Computed values

Q: What does r²SCAN give for a neutral Hf monovacancy (VHf) in tetragonal HfN₃Y₂ (No. 139) (30-atom cell)?
A: The average displacement of first-nearest-neighbor atoms away from the defect site is 0.266 Å and the maximum change in position of a host atom is 0.311 Å.

Q: What does N12-SX give for the (100) surface plane of tetragonal Au₃InSb₂ (No. 139) (7.9 Å film) (remark: doubtful)?
A: The mean density of states in a window of roughly ±0.2 eV centred on EF is 0.405 states/eV per atom.

Q: What does optB86b-vdW give for a neutral K interstitial in KAgZrF6 (P312) (27-atom cell) (remark: doubtful: the run may have ended in a false, metastable or unconverged electronic or spin state)?
A: The total spin moment ms of the cell is 0.001 Bohr magnetons and the largest atomic spin magnetic moment is 0.000 Bohr magnetons.

Task: estimate the PBEsol result for a neutral Pt monovacancy (VPt) (next to 3 Au, 6 Cu and 3 Pt) in monoclinic Au₂Cu₄Pt₃ (No. 12) (36-atom cell).
Answer: mean density of states in a window of roughly ±0.4 eV centred on EF 0.484 states/eV per atom

Task: estimate the HSE06 result for a neutral Al monovacancy (VAl) (site 1 of 5) in monoclinic Al₅As₅In₂P₂ (No. 8) (42-atom cell, from the pure elements) (remark: doubtful: it includes the strain energy of another functional's geometry).
Answer: formation enthalpy 5.26 eV

Task: estimate the mBEEF result for orthorhombic NbSiTi (No. 46).
Answer: mean density of states in a window of roughly ±0.4 eV centred on EF 0.610 states/eV per atom and excess enthalpy over a mechanical mixture of I4/mcm Ti₂Si and I4/mcm Nb₂Si -22.06 meV atom⁻¹

Q: What does PET-OMAD-S (machine-learned potential) give for the (100) surface plane of orthorhombic Hg₃Te₅Zn₂ (No. 44) (8.9 Å film)?
A: The surface energy σ is 0.20 J m-2.

Q: What does r²SCAN give for monoclinic Ag₃Pt₂ (No. 10)?
A: The mean density of states in a window of roughly ±0.4 eV centred on EF is 0.441 states/eV per atom.

Task: estimate the r²SCAN+SOC result for the (10-10) surface of Ti3Nb3Ge2Si (P-62m) (11.8 Å film).
Answer: theoretical bandgap energy 0.00 eV

Q: What does r²SCAN give for a (0001) film of La2Pd6P (about 11 Å thick (on the ordered crystal's own axes))?
A: The WF is 4.22 eV.

Q: What does HSE06 give for the (110) surface plane of tetragonal Sb₂SiZn (No. 122) (10.7 Å film)?
A: The theoretical lowest direct bandgap is 1.104 eV.

Task: estimate the revPBE0 result for cubic GaInSeTi₆ (No. 216).
Answer: theoretical bandgap energy 0.26 eV